formula, space group, system, method, remark, result
(11-20) ordered MgS0.5Se0.5 surface, R3m, film thickness 10.3 Å, DFT (r2SCAN), -, E_vac − E_VBM 6.41 eV
Nb1 Se5 V1, P2/m, -, DFT (r2SCAN), -, electronic density of states near the Fermi level (within about 0.4 eV) 0.440 states/eV per atom
(001) orthorhombic tantalum(V) nitride surface, -, film thickness 15.4 Å, RPBE, -, calculated electronic band gap 1.21 eV
Ge2SbAsTe5, P3m1, "Si substituting for Ge (site 2 of 2), 1 in 8", hybrid DFT (HSE06), "doubtful: the step to a band edge, which was taken from another method's bands, may not hold here", calculated largest gap near E_F 0.323 eV; calculated E_LUMO − E_HOMO 0.323 eV